r2SCAN+rVV10 gives the reaction O-H* + MoO2Cl2 → O-MoO2Cl* + HCl at a full inhibitor layer of acetic acid (bound by AcOH + OH* → C2H3O2* + H2O; 0.7 per nm²) on SiOCH, modeled as methylated amorphous SiO2 with 2.8 Si-CH3 and 1.4 OH per nm² (1.45 nm² cell) (remark: one patch of a glass that a learned potential made; the slab may have a lower form) a QTAIM charge of the reacting O atom at the transition state of -1.43 e, a QTAIM charge of the reacting H atom at the transition state of 0.50 e, a QTAIM charge of the reacting Mo atom at the transition state of 2.55 e and a QTAIM charge of the reacting Cl atom at the transition state of -0.52 e.